Simulation summary

a NH-decorated O vacancy near the interface of monoclinic HfO2(001) on an amorphous SiO2 layer (z = 2.0 Å into amorphous SiO2, with z = 0 at interface 1) was studied in TASK (remark: one site in one model; a metastable level in HSE06; the same calculation in HSE06 missed its lab check), where its ε(+3/+2) − E_VBM (monoclinic HfO2) equals 1.78 eV and its ε(+2/+1) − E_VBM (monoclinic HfO2) equals 0.74 eV.